Computed values

crystal	space group	functional	result
Mn8CrSc3	P1	r2SCAN meta-GGA	Sc 3d partial density of states at the Fermi level per eV per Sc atom 0.70; Cr 3d partial density of states at the Fermi level per eV per Cr atom 0.47; Mn 3d partial density of states at the Fermi level per eV per Mn atom 0.50
Al3NiY8	P63mc	r2SCAN meta-GGA	Y 4d partial density of states at the Fermi level per eV per Y atom 0.68; Ni 3d partial density of states at the Fermi level per eV per Ni atom 0.29; Al 3p partial density of states at the Fermi level per eV per Al atom 0.28